Computed values

wurtzite GaN (space group P63mc), Tc on Ga's site, charge +2, spin 1, about C3v symmetry, nucleus: Ga with 4 N at 1.92 to 2.04 Å, 3.21 Å from the atom with the most spin, mean of 3 alike / DD-PBE0 on HSE06 geometries / quadrupole coupling eQVzz/h of ⁶⁹Ga: 31.5 MHz / net spin on the atom (in its Voronoi cell): 0.013 electrons